DFT results

abstraction reaction Ni(TMEDA)Cl₂ + NH₂ -> Ni(CH₃N(CH₃)CH₂CHN(CH₃)CH₃)Cl₂ + NH₃ (gas phase), tmeda: tetramethylethylenediamine by transition-state theory with Eckart tunneling on ωB97M-V//ωB97X-D3(BJ) (remark: not checked against measurements; spin-contaminated) => common logarithm of the high-pressure limiting rate coefficient in cm³ molecule⁻¹ s⁻¹ at 100 °C -28.9, common logarithm of the high-pressure limiting rate coefficient in cm³ molecule⁻¹ s⁻¹ at 200 °C -25.8, common logarithm of the high-pressure limiting rate coefficient in cm³ molecule⁻¹ s⁻¹ at 300 °C -23.7, common logarithm of the high-pressure limiting rate coefficient in cm³ molecule⁻¹ s⁻¹ at 400 °C -22.2
NiAl(110) with a terrace Br coverage of 1.1 nm⁻², etch step *Ni + *Br → NiBr(g) (the Ni is an adatom, and takes Br from the terrace), 0.92 nm^2 surface supercell by RPBE//r2SCAN+rVV10 (remark: not checked against measurements; another form of the site takes a further ligand with no barrier) => forward activation energy -0.02 eV, E_a,rev (from the adsorbed products) 0.46 eV
α-cristobalite SiO2(101) with 4.9 single silanols per nm², band of the Si-O stretch of OH bonded to Si (mixed with the bend of OH bonded to Si; motion of the slab's own bonds; the lower in wavenumber of 2 such; 3 modes per cell) at the reacting site before the step Al-O-H* + HfCl4 → Al-O-HfCl3* + HCl (earlier: AlMe3 monomer binds at O-H and loses Me as CH4, then H2O replaces the grafted group's Me with OH, releasing CH4 (twice)), 1.6 nm² cell by DFT-PBEsol (remark: not checked against measurements; rough, from few k-points) => IR intensity per cell summed over both in-plane directions 310 km/mol
near-interface O vacancy in Si₂N₂O/Si(001), at a depth of 0.3 Å in amorphous Si₂N₂O from interface 1, 2-fold coordinated by Si by DFT-HSE06 (remark: one site in one model; includes a wider rearrangement of the stack; not converged with the cell's size; this method missed its lab check) => E(+2/0) − E_V, with E_V of Si 0.21 eV, distance of the (+2/0) trap level below E_C of Si 0.92 eV, (+2/0) charge transition level above the VBM of amorphous Si₂N₂O 1.72 eV, CTL (+2/0) depth below the a-Si₂N₂O CBM 3.29 eV
ZrSiO₄ in #141, Au on the Zr site by r2SCAN with HSE06 band edges => lowest charge state that is stable -3 e
N_O point defect close to the interface of amorphous Al₂O₃ on amorphous InGa₃Zn₂O₈, 1.1 Å deep in the a-InGa₃Zn₂O₈ layer measured from interface 1, bonded to 2 Ga and 1 In by HISS (remark: one site in one model; includes a wider rearrangement of the stack; not converged with the cell's size; an unsure charge correction; its depth differs with its charge; the same calculation in HSE06 missed its lab check) => (+5/+4) charge transition level above the VBM of amorphous InGa₃Zn₂O₈ 1.73 eV, (+4/+3) charge transition level above the VBM of amorphous InGa₃Zn₂O₈ 1.99 eV
bare monoclinic HfO2(-111), reaction CCTBA → CO* + C11H10Co2O5* (dissociative adsorption), 1.31 nm² cell by r2SCAN+rVV10 => Bader atomic charge Q(Hf) of the reacting atom in the transition-state structure 2.68 e, Bader atomic charge Q(O) of the reacting atom in the transition-state structure -1.36 e, Bader atomic charge Q(Co) of the reacting atom in the transition-state structure 0.83 e, Bader atomic charge Q(C) of the reacting atom in the transition-state structure 0.83 e
the gas-phase protolysis TaBr4Cl + HCl → TaBr3Cl2 + HBr by r2SCAN-D4//ωB97X-D3(BJ) (remark: the same calculation in ωB97M-V missed its lab check on transition metals' reaction enthalpies) => heat of reaction ΔH at 298 K -4.9 kJ/mol
amorphous multicomponent oxide with In, Ga and Zn cations in a mole ratio of 2:3:1, O atom (bonded to 2 In and 1 Ga; 3.92 Å from the defect) at interstitial H (charge -1; as H on metal; nearest metals In at 1.9 Å, In at 2.0 Å, Ga at 2.7 Å, In at 3.1 Å and Zn at 3.2 Å) by LAK on r2SCAN geometries (remark: such values missed their lab check; a learned potential made the glass; usually not the lowest form at this charge; includes a lasting rearrangement of the glass) => ¹⁷O quadrupolar coupling constant C_Q 4.43 MHz
solid Fe(C7H8BO2)(C5H5) (C7H8BO2 has SMILES c1cc[c-](B2OCCO2)c1), molecular solid, space group P212121, 4 formula units in the primitive cell by rev-vdW-DF2 (remark: this method missed its lab check on differences between like compounds; this functional's sublimation energies depend on the pseudopotentials) => static-lattice sublimation energy 114.3 kJ/mol, heat of sublimation at 298 K 108.2 kJ/mol, rigid-molecule static sublimation energy (in-crystal molecular geometry) 117.3 kJ/mol, ΔE_intra (crystal conformation → relaxed gas-phase conformation) -3.0 kJ/mol
amorphous In-Ga-Zn oxide (In:Ga:Zn = 3:1:1), Ga atom (with a share of the trapped electrons; neighbours O at 1.90, 1.91, 2.09 and 2.21 Å; nearest metal In at 2.65 Å; 1.59 Å from the defect) at an O vacancy (charge 0; the missing O was bonded to 1 In and 2 Ga; nearest metals In at 1.5 Å, Ga at 1.6 Å, Ga at 2.4 Å, Zn at 2.7 Å and In at 3.4 Å) by DFT-r2SCAN (remark: such values missed their lab check; a learned potential made the glass) => ⁷¹Ga NMR quadrupolar coupling parameter C_Q 19.5 MHz, quadrupolar asymmetry parameter η_Q 0.21
Ga-Zn-O in the amorphous phase (Ga:Zn at. ratio 1:5), Zn atom (bonded to 4 O; 3.54 Å from the defect) at an O vacancy holding one H (charge +1; as H on metal; the missing O was bonded to 1 Ga and 3 Zn; nearest metals Ga at 1.7 Å, Zn at 2.0 Å, Zn at 2.3 Å, Zn at 2.4 Å and Zn at 3.4 Å) by HSE06 on r2SCAN geometries (remark: such values missed their lab check; a learned potential made the glass) => ⁶⁷Zn quadrupole coupling constant (C_Q) 16.0 MHz